{"compound": "AgIn₂AsSe₂ (001) surface", "space_group": "#119", "method": "the study of adsorption in HSE06 (starting from r²SCAN's structures)", "adsorption energy of CO by HSE06 [eV]": -0.05}
{"compound": "CrCd₁₂As₂₃", "space_group": "#1", "method": "r²SCAN+rVV10", "energy of formation [eV per atom]": -0.06}
{"compound": "Ni7CrO16", "space_group": "P-3m1", "method": "r²SCAN+U+rVV10", "remark": "the magnetic order is undecided", "largest atomic moment [μB]": 1.68, "magnetisation [T]": 0.10, "lead of parallel spins over the best other order [meV per magnetic atom]": 0.0}
{"compound": "Zr2NiAs", "space_group": "P21/m", "method": "r²SCAN", "volume [Å³ per atom]": 17.6}